First-principles data

amorphous HfO2 with 6.7 F per nm², intact adsorbed TiCl4, coverage 0.84 per nm²
functional: r2SCAN on r2SCAN+rVV10 geometries
remark: one small patch, and a learned potential made the glass; the surface is metastable, as it has a lower form; a bond of the surface opens
ΔVL on adsorption with respect to the adsorbate-free substrate: 0.86 eV

amorphous SiO₂ surface with OH at an areal density of 4.1 nm⁻², adsorbed product of the step O-H* + O-Ru(C5H5)* → (O)2Ru* + CpH (earlier: RuCp2 binds at O-H and loses Cp as CpH), coverage = 0.69/nm2
functional: r2SCAN on r2SCAN+rVV10 geometries
remark: one small patch, and a learned potential made the glass; the surface is metastable, as it has a lower form; the product may have lower forms
ΔVL on adsorption with respect to the adsorbate-free substrate: -0.37 eV

clean α-Al₂O₃(0001) surface, intact adsorbed dicobalt hexacarbonyl tert-butylacetylene, coverage = 0.73/nm2
functional: r2SCAN on r2SCAN+rVV10 geometries
remark: a bond of the surface opens
ΔVL on adsorption with respect to the adsorbate-free substrate: -0.65 eV